First-principles data

crystal	space group	method	long-wavelength limit of the optical refractive index n∞	high-frequency dielectric constant ε∞	refractive index n (λ = 589 nm)	optical absorption edge at 1 μm⁻¹ (direct transitions only) [eV]	computed onset–gap separation (E_onset − E_gap) [eV]	optical absorption edge at 10 μm⁻¹ (direct transitions only) [eV]
P4 Si1 Sr4	P4̄3n, #218	r²SCAN+rVV10 shifted to the HSE06 gap	2.72	7.42	3.30	2.07	0.07	2.42